Calculations on Er(IO$_{3}$)$_{3}$·2H$_{2}$O (space group P$\bar{1}$, #2) with r²SCAN+rVV10 yield an occupation n_5d per Er atom of 1.2, a barycentre of the filled part of the Er 5d band referenced to the valence band edge E$_{v}$ of -3.34 eV, an occupation n_1s per H atom of 0.4, a barycentre of the filled part of the H 1s band referenced to the valence band edge E$_{v}$ of -6.62 eV, an occupation n_5p per I atom of 2.2 and a barycentre of the filled part of the I 5p band referenced to the valence band edge E$_{v}$ of -4.85 eV.
With r2SCAN, we obtain for Ho$_{3}$Co$_{2}$Zn$_{4}$ (space group C2/m, #12) (remark: 4f levels left out) a computed band gap E$_{g}$ of 0.00 eV.
With HSE06, we obtain for Mn2OF3 (space group Pnma) a largest unsigned sphere-projected magnetic moment among manganese sites of 4.19 μB.
With r²SCAN+rVV10 shifted to the HSE06 gap, we obtain for C15H13N3 (space group P-1) a lowest photon energy with direct absorption coefficient α$_{dir}$ ≥ 1 μm⁻¹ of 3.87 eV, a computed energy difference ΔE (absorption onset minus band gap) of 0.01 eV, a lowest photon energy with direct absorption coefficient α$_{dir}$ ≥ 10 μm⁻¹ of 3.87 eV, a direct absorption coefficient at 589 nm of 0.00 per μm and an ideal PCE at 0.5 μm absorber thickness (direct transitions only) of 0.1 %.
With r2SCAN, we obtain for Ti2GaB2 (space group Cmmm) a DOS at the Fermi level of 0.32 per eV per atom.
Calculations on Y$_{2}$Pd$_{5}$Ga$_{5}$ (space group Pmmm, #47) with r2SCAN yield a shear modulus of 48.7 GPa, a Young's modulus E of 129 GPa, a negative ratio of transverse to axial strain of 0.33, a mass density of 8.43 g/cm3, a bulk modulus under hydrostatic loading of 124 GPa and a universal elastic anisotropy index of 0.09.
With r²SCAN + SOC, we obtain for layered Li2MnO3 (space group C2/m) a magnetic anisotropy constant K of 0.014 MJ/m³ and a MCA energy of 0.0042 meV per magnetic atom.
Calculations on Rb$_{3}$Ag$_{4}$Br$_{9}$ (space group R$\bar{3}$m, #166) with r²SCAN+rVV10 yield a real part of the relative permittivity at 633 nm of 1.3 and an imaginary dielectric function ε$_{2}$(633 nm) of 0.58.
Calculations on Sr$_{2}$MgIrO$_{6}$ (space group I4/m, #87) with r2SCAN yield a magnitude of the Mg quadrupole coupling constant of 0.622 MHz and a highest Mg NQR frequency of 0.187 MHz.
Calculations on YInSnBr6 (space group P312) with r²SCAN+rVV10 yield a computed band gap E$_{g}$ of 3.02 eV.
Calculations on Ba$_{2}$InSnS$_{5}$ (space group Cmc2$_{1}$, #36) with r²SCAN+rVV10 yield a shear modulus of 21.4 GPa, a Young's modulus E of 55.1 GPa, a negative ratio of transverse to axial strain of 0.29, a mass density of 4.66 g/cm3, a bulk modulus under hydrostatic loading of 41.0 GPa and a universal elastic anisotropy index of 0.47.
Calculations on HgH$_{2}$P$_{4}$O$_{12}$ (space group P2$_{1}$/c, #14) with r2SCAN yield an energy above hull (E$_{hull}$) of 4 meV/atom, a cohesive energy of 4.66 eV per atom, a mass density of 3.57 g/cm3 and a DFT+SOC formation energy of -1.883 eV per atom.
Calculations on Mg$_{3}$AgZn$_{8}$ (space group R3m, #160) with r2SCAN yield an occupation n_4d per Ag atom of 9.9, an E$_{F}$-referenced center of mass of the occupied Ag 4d partial DOS of -5.26 eV, an occupation n_3d per Zn atom of 10 and an E$_{F}$-referenced center of mass of the occupied Zn 3d partial DOS of -8.07 eV.
Calculations on YPt$_{2}$Ag (space group P4/mmm, #123) with r2SCAN yield a shear modulus of 58.3 GPa, a Young's modulus E of 155 GPa, a negative ratio of transverse to axial strain of 0.33, a mass density of 13.6 g/cm3, a bulk modulus under hydrostatic loading of 148 GPa and a universal elastic anisotropy index of 0.13.
Calculations on BaPd$_{4}$Ag$_{2}$ (space group I4/mmm, #139) with r2SCAN yield a volume per atom of 19.0 A^3/atom.
Calculations on PrBi (space group Fm$\bar{3}$m, #225) with HSE06 (remark: 4f levels left out) yield a computed band gap E$_{g}$ of 0.00 eV.